Lu2SSeH2 (P-3m1) | r2SCAN | hole mass (harmonic mean over directions) 0.230 m_e
CsMgAuSe2 (Cmme) | PBEsol (remark: doubtful) | hole mass (harmonic mean over directions) 0.464 m_e